Q: What does r2SCAN meta-GGA give for TiNiSi-type PtTiGe?
A: The interband imaginary permittivity ε″ at 3 eV is 14 and the interband imaginary permittivity ε″ at 5 eV is 11.

Task: estimate the r2SCAN meta-GGA result for Rh2Ni6V [C2/m, no. 12].
Answer: V local moment -0.56 Bohr magnetons and Rh local moment 0.36 Bohr magnetons

Task: estimate the HSE06 hybrid DFT result for Mn2TiSnO6 [R3].
Answer: calculated E_gap 3.12 eV

Q: What does r2SCAN meta-GGA give for IrRuFe [Imm2, no. 44]?
A: The mean atoms-in-molecules (AIM) charge on Fe is 0.59 e, the mean atoms-in-molecules (AIM) charge on Ru is -0.02 e and the mean atoms-in-molecules (AIM) charge on Ir is -0.57 e.

Q: What does r2SCAN meta-GGA give for RuNi5 [Pmmn, no. 59]?
A: The formation energy is 0.06 eV/atom.

Task: estimate the r2SCAN meta-GGA result for RuNiSrP2 [I-4m2, no. 119].
Answer: average interband contribution to Im(ε) in the 800–2500 nm range 23

Q: What does r2SCAN+U give for TiMnO4 [I-4m2, no. 119]?
A: The in-plane electron effective mass m*_ab is 0.23 mₑ and the electron effective mass along [001] is 2.9 mₑ.

Task: estimate the r2SCAN meta-GGA result for Co2AlGe2 [P-3m1].
Answer: cell volume per atom 13.2 Å^3/atom

Task: estimate the r2SCAN meta-GGA result for Sc3Ag2Zn4 [C2/m].
Answer: interband imaginary permittivity ε″ at 0.5 eV 77, interband imaginary permittivity ε″ at 0.75 eV 51, interband imaginary permittivity ε″ at 1 eV 26, interband imaginary permittivity ε″ at 1.25 eV 19, interband imaginary permittivity ε″ at 1.5 eV 20 and interband imaginary permittivity ε″ at 2 eV 11

Q: What does r2SCAN+rVV10 give for Pa2NaK3Te6 [C2/m, no. 12]?
A: The electron effective mass is 18.00 mₑ.

Task: estimate the r2SCAN+rVV10 result for Rb3TiBr7 [Cm].
Answer: hole effective mass along [101] 2.5 mₑ, m*_h,b 8.6 mₑ and hole mass 4° off [10−1] 9.8 mₑ

Task: estimate the r2SCAN meta-GGA result for AuPd2Sr [R-3m, no. 166].
Answer: lightness in the CIE L*a*b* color space 80, a* value 0.00, b* value 4 and C* (CIELAB color) 4